DFT results

Formula, Space group, Theory, Remark, Hole effective mass (harmonic mean over directions) [m₀]
Ta2LuK3O8, P-3m1, DFT (PBEsol), doubtful, 3.711
CdRb2F4, I4/mmm, DFT (r2SCAN), -, 1.016